Bi4As3Se in Pm by DFT-r2SCAN → Debye temperature derived from elastic moduli 135.7 K